{"formula": "NbTe3", "case": "sheet", "xc": "DFT (r2SCAN)", "a [angstrom]": 3.673, "unit-cell edge length b [angstrom]": 8.672, "out-of-plane distance between the outermost atoms [angstrom]": 4.470}
{"formula": "SrBi2O6", "sg": "P-31m", "case": "bismuth-site germanium, substitution level 1/6", "xc": "hybrid DFT (HSE06)", "remark": "doubtful: it includes the strain energy of another functional's geometry", "substitution energy [eV]": -0.6}
{"formula": "Al3Ga3As2Sb4", "sg": "C222", "xc": "HSE12s", "calculated electronic band gap [eV]": 0.0}
{"formula": "Mo2Si3C5", "sg": "Cm", "case": "neutral H interstitial, 30-atom cell", "xc": "DFT-PBEsol", "remark": "doubtful: the average over energy may be far from the value at the Fermi level itself, and can even change the other way", "density of electronic states g(E) within roughly 0.4 eV on either side of the Fermi level [states/eV per atom]": 0.371}
{"formula": "Ba6CaMg(100) slab", "sg": "I4/mmm", "case": "15.9-Å-thick slab", "xc": "hybrid DFT (HSE06)", "calculated electronic band gap [eV]": 0.0}
{"formula": "Sn4S7Te", "sg": "Pm", "case": "neutral vacancy on the tin sublattice (site 4 of 4), 24-atom host supercell", "xc": "OFR2", "density of electronic states g(E) within roughly 0.4 eV on either side of the Fermi level [states/eV per atom]": 0.079}
{"formula": "RuAl6Si2", "sg": "P31m", "case": "neutral vacancy on the silicon sublattice, 27-atom host supercell", "xc": "r2SCAN+SOC", "density of electronic states g(E) within roughly 0.4 eV on either side of the Fermi level [states/eV per atom]": 0.344}
{"formula": "Ta8Ni(110) slab", "sg": "I4/mmm", "case": "13.5-Å-thick slab", "xc": "r2SCAN+rVV10", "density of electronic states g(E) within roughly 0.2 eV on either side of the Fermi level [states/eV per atom]": 1.060}
{"formula": "In2Ga2S5Se", "sg": "C2", "xc": "hybrid DFT (HSE06)", "calculated electronic band gap [eV]": 1.0}
{"formula": "Ag2GeSeTe2", "sg": "Cm", "xc": "DFT (r2SCAN)", "a [angstrom]": 7.534, "unit-cell edge length b [angstrom]": 13.25, "cell parameter along the c axis [angstrom]": 7.069}
{"formula": "Fe3Co3Pt2Ni2", "sg": "P4mm", "xc": "DFT-PBEsol", "ΔE_f [eV per atom]": 0.0}
{"formula": "LuCuAs2", "sg": "P4/nmm", "case": "(100) surface, 3.8 Å film", "xc": "DFT-PBEsol", "remark": "doubtful", "density of electronic states g(E) within roughly 0.2 eV on either side of the Fermi level [states/eV per atom]": 0.212}
{"formula": "Ti2RuNiBi2", "sg": "I-42d", "xc": "revTPSS", "remark": "doubtful: it includes the strain energy of another functional's geometry", "ΔE_f [eV per atom]": -0.3}
{"formula": "Ru5Rh(11-20) slab", "sg": "P-6m2", "case": "8.1-Å-thick slab", "xc": "DFT (r2SCAN)", "E_vac − E_F [eV]": 4.4}
{"formula": "BaPtAl6", "sg": "P4/mmm", "case": "neutral hydrogen at an interstitial site, relative to the pure elements, supercell of 32 atoms", "xc": "SCAN", "remark": "doubtful: it includes the strain energy of another functional's geometry", "formation energy E_f [eV]": 0.0}
{"formula": "ZrAu2", "case": "film with its surfaces parallel to the (110) planes, approximately 10 Å thick", "xc": "DFT (r2SCAN)", "density of electronic states g(E) within roughly 0.2 eV on either side of the Fermi level [states/eV per atom]": 0.416}